Simulation summary

[r2SCAN+rVV10] Ge(111) with a full layer of Cl, one on each top Ge atom, etch step (*Ge)GeCl3 + *Ge-Cl → *Ge-*Ge + GeCl4(g), where the two that stay were already bonded before the step (GeCl4 leaving, with a neighbour's Cl; once the site has reacted with 2 HCl), surface unit cell of 1.25 nm² (remark: this method missed its lab check on desorption; includes the strain of a crowded layer): ΔEr for forming the separated products = 0.26 eV
[r2SCAN+rVV10] bare amorphous Al₂O₃ surface, ligand transfer O* + COCl2 → O-COCl* + Cl*, which hands Cl to a top Al atom (originally bonded to 3 O), surface unit cell of 1.11 nm² (remark: not checked against measurements; one patch of a glass that a learned potential made; the ligand ends on another atom): ΔE_rxn (separated reactants → product) = -2.23 eV
[rev-vdW-DF2] reaction AlI* + H* → Al* + HI* on Al/Cu-terminated θ-CuAl2(101) (remark: this method puts whole depositions too far uphill): reaction energy E_rxn, non-interacting separate adsorbates = 1.48 eV
[r2SCAN+rVV10//rev-vdW-DF2] reaction Sc(CH3NCH2)* → Sc* + CH3NCH2* on Sc/Si-terminated ScSi(010) (axes c < a < b) (remark: this method puts whole depositions too far uphill): reaction energy E_rxn, non-interacting separate adsorbates = 1.81 eV
[r2SCAN on r2SCAN+rVV10 geometries] In₂O₃ in the amorphous state, reaction In-O + NH3 → In-NH2 + H-O of one molecule with one In-O bond, single representative site, r(In–O) = 2.16 Å, 6 O on the attacked In, 4 In on the leaving O, angles to the bond 100°/110°/127° (remark: the same calculation in r2SCAN+rVV10 missed its lab check on reaction energies; a learned potential made the glass; other bonds change too; the search is unsure in glasses with a metal): reaction energy ΔE referenced to the isolated molecule and the bare glass, negative if favorable = 2.22 eV
[r2SCAN+rVV10] clean InN(0001)-2×2 with In adatoms, reaction N2H4(g) → N2H3* + H* (dissociative adsorption; N2H3 goes to the In rest atom and H to the In adatom) at an adatom and the nearest rest atom (bare In and bare In), 1.30 nm² cell (remark: not checked against measurements; its electronic state is in doubt): reaction energy ΔE, separated reactants → product = -1.19 eV
[RPBE//rev-vdW-DF2] reaction Zr(CH3O)(MeCp)2(CH2)* → Zr(CH3O)(MeCp)2* + CH2* on Si-terminated ZrSi2(021) (axes c < a < b) (remark: this method puts whole depositions too far uphill): reaction energy E_rxn, non-interacting separate adsorbates = 0.36 eV
[r2SCAN+rVV10//rev-vdW-DF2] Co(CO)_ads → Co_ads + CO_ads step on the Si-terminated CoSi₂(111) surface (remark: this method puts whole depositions too far uphill): reaction energy E_rxn, non-interacting separate adsorbates = 0.19 eV
[rev-vdW-DF2] reaction Ru(Me-amd)2(CO)2* + O* → Ru(CH3NC(CH3)NCH2)(Me-amd)(CO)2* + OH* on Ru(0001), Me-amd: N,N'-dimethylacetamidinate (remark: this method puts whole depositions too far uphill): reaction energy E_rxn, non-interacting separate adsorbates = 0.25 eV
[rev-vdW-DF2] dissociation of adsorbed SiICH₃ into adsorbed SiCH₃ and I on Mo/Si-terminated tetragonal MoSi₂(110) (remark: not checked against measurements): reaction energy E_rxn, non-interacting separate adsorbates = -0.46 eV
[RPBE//r2SCAN+rVV10] bare Co(0001), reaction NMe2* + H* → HNMe2 (ligand's removal by adsorbed hydrogen; following HNMe2 → NMe2* + H*), 0.84 nm² cell (remark: not checked against measurements): ΔE to the non-interacting products (reaction energy) = -0.13 eV, reaction energy to the adsorbed products, before desorption = -0.35 eV, energy of desorption of the gaseous product = 0.23 eV
[RPBE//rev-vdW-DF2] the reaction BHCl2* → BHCl* + Cl* on Rh(100) (remark: not checked against measurements): reaction energy E_rxn, non-interacting separate adsorbates = -0.31 eV
[optB88-vdW//rev-vdW-DF2] the reaction C2H4* → CH2CH* + H* on Al-terminated Ni2Al3(10-11) (remark: not checked against measurements): reaction energy E_rxn, non-interacting separate adsorbates = 0.37 eV
[r2SCAN+rVV10] La₂Si₂O₇ in the amorphous state, reaction Si-O + NH3 → Si-NH2 + H-O of one molecule with one Si-O bond, avg. over 2 typical bond sites (remark: this method missed its lab check on reaction energies; a learned potential made the glass; the search is unsure in glasses with a metal; at some sites the attacked bond doesn't fully break; at some sites it includes a lasting rearrangement of the glass): reaction energy ΔE referenced to the isolated molecule and the bare glass, negative if favorable = 0.94 eV
[rev-vdW-DF2] reaction Al(CH3CH(CH2)CH3)(Cp)* → Al(Cp)* + CH3CH(CH2)CH3* on Al-terminated D023-ZrAl3(110) (remark: this method puts whole depositions too far uphill): reaction energy E_rxn, non-interacting separate adsorbates = -0.10 eV
[optB88-vdW//rev-vdW-DF2] the reaction cyclo[C(CHCH2)CHCHCHCH]* → cyclo[C(CCH2)CHCHCHCH]* + H* on Ni-terminated δ-Ni2Si(100) (axes b < a < c) precovered with 15.3 Si per nm², 1.05 nm² cell (remark: not checked against measurements; the surface itself rearranges): reaction energy E_rxn, non-interacting separate adsorbates = 0.36 eV
[rev-vdW-DF2 on r2SCAN+rVV10 geometries] non-crystalline SiO₂ with 1 mol of OH per 6 mol of Si (simulation cell Si₃₆O₇₅H₆), reaction Si-OH + H2S → Si-SH + H2O of one molecule with one Si-OH bond, avg. over 3 typical bond sites (remark: the same calculation in r2SCAN+rVV10 missed its lab check on reaction energies; the glass is a bond-switching model): final-state energy relative to the free reactant molecule and pristine glass (by-product in the gas phase, negative if exoergic) = 0.59 eV
[rev-vdW-DF2] NiSi(010) surface step CH₂CCHCCH₂(ad) → CH₂CCHCCH(ad) + H(ad) (Ni/Si-terminated, cell edges b < a < c) (remark: not checked against measurements): reaction energy E_rxn, non-interacting separate adsorbates = 0.13 eV
[HSE06-D3(BJ)//r2SCAN+rVV10] Ge(001)-(2×1)-Cl surface, reaction Ge2H6(g) + Cl* → GeH3* + GeH3Cl(g) (exchange with a surface group; the two bonds swap partners) at a surface Sn atom next to Ge, surface cell area 2.56 nm² (remark: not checked against measurements; other bonds change too): E(separated products) − E(separated reactants) = -0.42 eV, reaction energy from separated reactants to adsorbed products, before desorption = -0.63 eV, energy of desorption of the gaseous product = 0.21 eV
[r2SCAN+rVV10] α-cristobalite SiO₂(101) with 4.9 ≡Si-OH per nm² (one OH per surface Si bearing it), etch step (*NH)(*O)2SiF + HF(g) + NH3(g) → (*O)2SiF2···*NH2 + NH3(g) (HF adding across the Si-N back bond, with NH3 as the proton's relay; NH in place of one of the site's O neighbours), surface unit cell of 1.63 nm² (remark: not checked against measurements): energy of reaction between the separated reactants and the separated products = -0.62 eV, reaction energy from the separated reactants to the adsorbed products, before desorption = -1.26 eV, ΔE_des of the gaseous product = 0.64 eV
[RPBE//rev-vdW-DF2] the reaction MoO(CH2CHCH2)* → MoO* + CH2CHCH2* on Mo(111) (remark: this method puts whole depositions too far uphill): reaction energy E_rxn, non-interacting separate adsorbates = -0.02 eV
[optB88-vdW//rev-vdW-DF2] reaction (Cp)* → cyclo[CCHCHCHCH]* + H* on Al-terminated RuAl(100) precovered with 3.7 I per nm², 1.07 nm² surface supercell (remark: not checked against measurements): reaction energy E_rxn, non-interacting separate adsorbates = 0.61 eV
[RPBE//rev-vdW-DF2] reaction Al(hfac)I2* → Al(hfac)I* + I* on Al/Cu-terminated η2-CuAl(001) (axes b < c < a), hfac: hexafluoroacetylacetonate (remark: this method puts whole depositions too far uphill): reaction energy E_rxn, non-interacting separate adsorbates = -0.95 eV
[r2SCAN+rVV10] clean (111) surface of Pt, reaction AlMe2(OiPr) → AlMe(OiPr)* + Me* (dissociative adsorption), surface cell area 1.07 nm² (remark: not checked against measurements; its electronic state is in doubt): reaction energy ΔE, separated reactants → product = -3.25 eV